a Si dangling bond (backed by three N) with P in place of the Si near the interface of SiO2 on Si3N4 (2.0 Å into the amorphous Si3N4 from interface 1) was studied in TASK (remark: one site in one model; shallow levels aren't counted), where its stable charge state across the a-Si$_3$N$_4$ band gap equals 0.00 e.